First-principles data

PW91 run on LiCa4GaAs4 in Cm, V_Ca^{0} center (6-fold site), 30-atom cell, from the pure elements (remark: doubtful: it includes the strain energy of another functional's geometry) finished: formation energy = 4.27 eV
DFT-PBE run on A15 trivanadium silicide, Si_V^{0} center, 32-atom cell, Si-rich finished: formation energy = -0.71 eV
DFT-PBEsol run on CdNiO2 in R-3m, neutral Ni vacancy, 28-atom cell, from the pure elements (remark: doubtful) finished: formation energy = 0.41 eV
DFT (LDA) run on ScInN2 in R-3m, V_Sc^{0} center, 28-atom cell, from the pure elements (remark: doubtful: it includes the strain energy of another functional's geometry) finished: formation energy = 9.36 eV
DFT-PBE run on Nb2W2SSe7 in P3m1, neutral Se vacancy (site 4 of 7), 48-atom cell, from the pure elements (remark: doubtful: it includes the strain energy of another functional's geometry) finished: formation energy = 1.92 eV
DFT-PBEsol run on chalcopyrite MgSnAs2, As_i^{0} center, 32-atom cell, from the pure elements (remark: doubtful) finished: formation energy = 1.71 eV
DFT-PBE run on PdCu2O4 in C2/c, V_O^{0} center (site 1 of 2), 28-atom cell, from the pure elements (remark: doubtful: it includes the strain energy of another functional's geometry) finished: formation energy = 1.32 eV
MACE-MPA-0+D3(BJ) (machine-learned potential) run on HfPtSi in F-43m, V_Pt^{0} center, 24-atom cell, from the pure elements finished: formation energy = 2.88 eV
PBE+D3(BJ) run on NbWMo2S8 in P1, neutral S vacancy (site 3 of 8), 24-atom cell, from the pure elements (remark: doubtful: it relaxed to a cell whose proportions differ from the given one's by over 8%) finished: formation energy = 3.65 eV
r2SCAN+D3(BJ)-ATM run on YAlO3 (yttrium monoaluminate) in R32, V_Y^{0} center, 40-atom cell, from the pure elements (remark: doubtful: it includes the strain energy of another functional's geometry) finished: formation energy = 11.57 eV
DFT-r2SCAN run on ThRhGa in P31m, neutral Th-on-Rh antisite (next to 3 Ga and 6 Th), 27-atom cell, from the pure elements finished: formation energy = 4.63 eV
DFT-PBE run on TiMo3N4 in P-6m2, V_Ti^{0} center, under +1.5% of biaxial strain in the (0001) plane, 32-atom cell, from the pure elements finished: formation energy = 3.01 eV
DFT-r2SCAN run on rhombohedral tetraboron carbide, V_B^{0} center (next to 6 B), 30-atom cell, C-rich (remark: doubtful: it includes the strain energy of another functional's geometry) finished: formation energy = 5.20 eV
rSCAN run on Zr3TiC4 in Pm-3m, V_Zr^{0} center, 32-atom cell, from the pure elements (remark: doubtful: it includes the strain energy of another functional's geometry) finished: formation energy = 9.54 eV
DFT-PBE run on SnSi5C4Ge2 in P3m1, Si_Ge^{0} center (3-fold site), 36-atom cell, from the pure elements finished: formation energy = -0.30 eV
PET-MAD-S 1.6 (machine-learned potential) run on Zr2CN in P4/nmm, V_N^{0} center, 32-atom cell, from the pure elements finished: formation energy = 3.49 eV
DFT-r2SCAN run on SrAl4 in I4/mmm, V_Al^{0} center (4-fold site), 45-atom cell, Al-rich (remark: doubtful) finished: formation energy = 1.21 eV
DFT-r2SCAN run on Hf3NbC4 in R-3m, Nb_Hf^{0} center (site 1 of 2), 32-atom cell, from the pure elements finished: formation energy = 0.87 eV
DFT-PBE run on LiCrAsBr in P3m1, Cr_Li^{0} center, 36-atom cell, from the pure elements finished: formation energy = 2.27 eV
DFT-PBE run on AgAl in Pmmn, H_i^{0} center, under -1.2% of biaxial strain in the (010) plane, 32-atom cell, Ag-rich finished: formation energy = 0.87 eV
DFT (LDA) run on CrB in Cmcm, neutral Cr vacancy, 24-atom cell, Cr-rich (remark: doubtful: it includes the strain energy of another functional's geometry) finished: formation energy = 2.92 eV
PET-OMat-S (machine-learned potential) run on Li2Si in R-3m, V_Li^{0} center (11-fold site), 24-atom cell, Si-rich finished: formation energy = 0.77 eV
DFT-PBE run on Sn3Ge3N8 in R3, V_Ge^{0} center, 28-atom cell, from the pure elements finished: formation energy = 6.92 eV
MACE-MPA-0 (machine-learned potential) run on InGaAl2Se6 in R3, H_i^{0} center, 30-atom cell, from the pure elements finished: formation energy = 0.21 eV
PET-OMat-S (machine-learned potential) run on Al2Cu in Pmmm, neutral Al vacancy (next to 8 Al and 4 Cu), 36-atom cell, Al-rich finished: formation energy = 0.50 eV
DFT-PBE run on marcasite FeS2 in Pnnm, neutral Fe vacancy, 24-atom cell, S-rich finished: formation energy = 1.26 eV
DFT-PBE run on phenacite-type germanium(IV) nitride, Cu_i^{0} center, 28-atom cell, N-rich (remark: doubtful: it includes the strain energy of another functional's geometry) finished: formation energy = 3.33 eV
SevenNet-l3i5 (machine-learned potential) run on Ge3Si7 in Cm, F_i^{0} center, 30-atom cell, Si-rich finished: formation energy = -1.25 eV
DFT-PBE run on BaSrNb2O6 in P4/mmm, Ba_Nb^{0} center, 30-atom cell, from the pure elements (remark: doubtful) finished: formation energy = 2.64 eV
DFT-PBE run on WMo3C4 in Pmm2, V_Mo^{0} center (site 1 of 2), 32-atom cell, from the pure elements finished: formation energy = 6.00 eV
DFT (LDA) run on Ti2CuAl in Pmmm, Al_Cu^{0} center, 32-atom cell, from the pure elements (remark: doubtful: it includes the strain energy of another functional's geometry) finished: formation energy = -0.78 eV
DFT (LDA) run on GeSi2C2Sn in I-4m2, V_C^{0} center, 30-atom cell, from the pure elements (remark: doubtful: it includes the strain energy of another functional's geometry) finished: formation energy = 0.01 eV